tetragonal CsKRb2Mg4Sb4 (I4mm) / HSE06 / volume 34.4 Å³ per atom